Crystal	Case	Method	Remark	Result
amorphous Ga-Zn oxide (Ga:Zn = 1:5)	O atom (bonded to 1 Ga and 3 Zn; 2.86 Å from the defect) at an O vacancy holding one H (charge +1; as H on metal; the missing O was bonded to 4 Zn; nearest metals Zn at 1.8 Å, Zn at 1.9 Å, Zn at 2.6 Å, Zn at 2.7 Å and Zn at 3.1 Å)	HSE06 on r2SCAN geometries	such values missed their lab check; a learned potential made the glass	¹⁷O quadrupole coupling constant (C_Q) 3.96 MHz
In-Zn-O in the amorphous phase (In:Zn at. ratio 1:1)	O atom (bonded to 2 In and 1 Zn; 1.58 Å from the defect) at interstitial H (charge -1; as a hydroxyl; nearest metals In at 2.5 Å, In at 2.5 Å, In at 2.7 Å, Zn at 2.8 Å and In at 2.9 Å)	r2SCAN	such values missed their lab check; a learned potential made the glass; it may ionize in a larger cell; metals trap two of the electrons, and in HSE06 such forms are almost never as stable as charge +1	¹⁷O quadrupole coupling constant (C_Q) 3.25 MHz; quadrupolar asymmetry 0.46
In-Ga-O in the amorphous phase (In:Ga at. ratio 2:1)	O atom (bonded to 2 In and 1 Ga; to 2 In and 2 Ga without the defect; 3.94 Å from the defect) at an O vacancy with one H 4.3 Å away (charge -1; as H on metal; the missing O was bonded to 2 In and 1 Ga; the metals nearest to the vacant site are In at 1.8 Å, In at 2.0 Å, In at 2.2 Å, In at 2.3 Å and In at 3.8 Å)	LAK on r2SCAN geometries	such values missed their lab check; a learned potential made the glass; it may ionize in a larger cell; metals trap two of the electrons, and in HSE06 such forms are almost never as stable as charge +1	¹⁷O quadrupole coupling constant (C_Q) 2.67 MHz
Ga-Zn-O in the amorphous phase (Ga:Zn at. ratio 1:2)	O atom (bonded to 1 Ga and 3 Zn; 3.74 Å from the defect) at interstitial H (charge -1; as a hydroxyl; nearest metals Zn at 2.2 Å, Zn at 2.4 Å, Zn at 2.5 Å, Zn at 2.6 Å and Zn at 2.7 Å)	r2SCAN	such values missed their lab check; a learned potential made the glass; metals trap two of the electrons, and in HSE06 such forms are almost never as stable as charge +1; includes a lasting rearrangement of the glass	¹⁷O quadrupole coupling constant (C_Q) 2.69 MHz; quadrupolar asymmetry 0.29
In-Ga-O in the amorphous phase (In:Ga at. ratio 3:1)	O atom (bonded to 3 In at 2.03 to 2.16 Å), quenched structure 7, no defects	r2SCAN	such values missed their lab check; a learned potential made the glass	¹⁷O quadrupole coupling constant (C_Q) 6.30 MHz; quadrupolar asymmetry 0.30
amorphous In-Ga-Zn oxide (In:Ga:Zn = 1:1:2)	O atom (bonded to 1 Ga and 3 Zn; 3.59 Å from the defect) at interstitial H (charge -1; as a hydroxyl; nearest metals Ga at 2.3 Å, Ga at 2.4 Å, In at 2.8 Å, In at 2.8 Å and Zn at 2.9 Å)	LAK on r2SCAN geometries	such values missed their lab check; a learned potential made the glass; it may ionize in a larger cell; metals trap two of the electrons, and in HSE06 such forms are almost never as stable as charge +1; includes a lasting rearrangement of the glass	¹⁷O quadrupole coupling constant (C_Q) 1.94 MHz
In-Ga-O in the amorphous phase (In:Ga at. ratio 1:5)	O atom (bonded to 3 Ga; 2.66 Å from the defect) at an O vacancy holding one H (charge -1; as H on metal; the missing O was bonded to 1 In and 2 Ga; nearest metals Ga at 1.6 Å, Ga at 2.0 Å, In at 2.2 Å, Ga at 3.3 Å and Ga at 3.3 Å)	r2SCAN	such values missed their lab check; a learned potential made the glass; metals trap two of the electrons, and in HSE06 such forms are almost never as stable as charge +1	¹⁷O quadrupole coupling constant (C_Q) 4.68 MHz; quadrupolar asymmetry 0.68
amorphous InGaZnO_x (In/Ga/Zn molar ratio 5/1/6)	O atom (bonded to 3 In and 1 Ga at 1.88 to 2.34 Å), quenched structure 7, no defects	r2SCAN	such values missed their lab check; a learned potential made the glass	¹⁷O quadrupole coupling constant (C_Q) 3.57 MHz; quadrupolar asymmetry 0.55